Task: estimate the PBEsol + Boltzmann transport result for phi-In2Ag (remark: the same calculation in r2SCAN missed its lab check).
Answer: phonon-limited resistivity at 373 K (along a) 11.8 μΩ cm, phonon-limited resistivity at 373 K (along c) 13.1 μΩ cm and phonon-limited resistivity at 373 K (averaged over directions) 12.2 μΩ cm

Task: estimate the r²SCAN result for delta-Al3Pd2 (relaxed using the r2SCAN functional).
Answer: product ρλ of resistivity and mean free path (constant mean free path, along a) 12.9 ×10⁻¹⁶ Ω m², product ρλ of resistivity and mean free path (constant mean free path, along c) 19.6 ×10⁻¹⁶ Ω m² and product ρλ of resistivity and mean free path (constant mean free path, from the conductivity's mean over directions) 14.6 ×10⁻¹⁶ Ω m²

Task: estimate the transition-state theory on rev-vdW-DF2//r2SCAN+rVV10 result for the reaction Ru(PhEt)(Et-chd) → Ru(PhEt)* + Et-chd* (Ru(PhEt)(Et-chd) = (1-ethyl-1,4-cyclohexadiene)(ethylbenzene)ruthenium) at a full inhibitor layer of bis(dimethylamino)dimethylsilane (bound by SiMe2(NMe2)2 → SiC6H17N2* + ½ H2; 1.9 per nm²), less one molecule per cell, on bare (0001) face of ruthenium (A = 1.57 nm², P = 10 Pa) (remark: not checked against measurements; a by-product's leaving isn't counted; its electronic state is in doubt; the product can fall back, so it assumes a further step that takes 1 s; with estimated vibrations).
Answer: log10 of the net rate per site in s⁻¹, ignoring competing reactions (150 °C) -0.8, log10 of the net rate per site in s⁻¹, ignoring competing reactions (250 °C) -1.8 and log10 of the net rate per site in s⁻¹, ignoring competing reactions (350 °C) -3.8

Task: estimate the rev-vdW-DF2 result for the dissociation of adsorbed CH3CCH into adsorbed CH3CC and H on Ir(111) (remark: not checked against measurements).
Answer: reaction energy (each species adsorbed separately) 0.49 eV